At the LDA level, a 4-layer stack of H-MoTe2 in AbA BcB CaC AbA stacking (sites lettered from the bottom, anions in capitals, doped by two symmetric gates, carriers at 300 K, atoms held fixed) (remark: not checked against measurements) shows a carrier fraction in layer 3 (counted from the bottom) at 1×10¹³ cm⁻² hole doping of 0.43, a carrier fraction in layer 4 (counted from the bottom) at 1×10¹³ cm⁻² hole doping of 0.41, a carrier fraction in layer 1 (counted from the bottom) at 0.3×10¹³ cm⁻² hole doping of 0.01, a carrier fraction in layer 2 (counted from the bottom) at 0.3×10¹³ cm⁻² hole doping of 0.09, a carrier fraction in layer 3 (counted from the bottom) at 0.3×10¹³ cm⁻² hole doping of 0.45 and a carrier fraction in layer 4 (counted from the bottom) at 0.3×10¹³ cm⁻² hole doping of 0.44.
At the r2SCAN with HSE06 band edges level, interstitial Li in Cu2O (Pn-3m) (in the growth that favours it most, with chemical potentials relative to the elements of -2.42 eV for Li) (remark: a lower state may be missing; not checked against measurements) shows a formation energy (charge +1, Fermi level at VBM) of 0.94 eV, a formation energy (charge 0, Fermi level at VBM) of 2.81 eV and a formation energy for E$_F$ in the middle of the band gap of 1.96 eV.
According to RPBE on r2SCAN geometries, the midpoint of the 1/6[11-2](111) slip path in a random fcc Ag$_{0.917}$In$_{0.083}$ alloy (without segregation) (remark: not checked against measurements) has a GSF energy of 73.0 mJ/m².
At the r2SCAN-D4//ωB97X-D3(BJ) level, the gas-phase ion-pair formation e⁻ + RuCpCl(CO)2 → RuCp(CO)2⁺ + Cl⁻ + e⁻ (remark: not checked against measurements) shows a thermodynamic threshold energy at 0 K of 6.80 eV.
According to ωB97M-V/SMD//B3LYP-D4, hydrolytic Si–N scission by liquid H2O in a Si(NH$_2$)$_2$F-NHSiH$_3$ cluster representing silicon nitride (6 further explicit waters, in pure water, associative path) (remark: this method missed its lab check) has an electronic energy of the post-reaction complex with respect to the separated reactants of -125.9 kJ mol⁻¹.
At the HSE06 level, Ce-doped monoclinic (P21/c) ZrO$_2$ with 12.5% of the cation sites substituted, the dopants filling adjacent cation planes in turn, normal to the polar phase's c axis (stress-free, Zr28Ce4O64 cell) (remark: not checked against measurements) shows an average ion-clamped dielectric constant ε$_∞$ of 4.62.
At the r2SCAN + a Boltzmann size-effect model level, AgCa (No. 63) ((011) top surface, current along [100], single crystal with fully diffuse surfaces) (remark: not checked against measurements; its bulk resistivity comes from a calculation that missed its lab check) shows a ρ$_{film}$ (5 nm, 295 K) of 27.1 μΩ·cm, a ρ$_{film}$ (10 nm, 295 K) of 21.2 μΩ·cm and a ρ$_{film}$ (20 nm, 295 K) of 18.0 μΩ·cm.
At the transition-state theory on ωB97M-V//r2SCAN+rVV10 level, the reaction [C4H10O3P]H* + HfCl4 → [C4H10O3P]HfCl3* + HCl at a full inhibitor layer of butylphosphonic acid (bound by BuPO3H2 + OH* → PC4H10O3* + H2O; 3.3 per nm²) on a-HfO$_2$ with an OH site density of 6.7 sites/nm² (1.19 nm² cell, gas at 10 Pa) (remark: not checked against measurements; an unconfirmed saddle; one patch of a glass that a learned potential made; the separated products may be too high; with estimated vibrations) shows a log10 of the net rate per site in s⁻¹ at 150 °C, ignoring competing reactions of 4.1, a log10 of the net rate per site in s⁻¹ at 250 °C, ignoring competing reactions of 4.1 and a log10 of the net rate per site in s⁻¹ at 350 °C, ignoring competing reactions of 4.1.